DFT results

When rutile VO2 (P42/mnm) is calculated with DFT-PBE, the shear modulus is 117 GPa and the Young's modulus of elasticity is 298 GPa.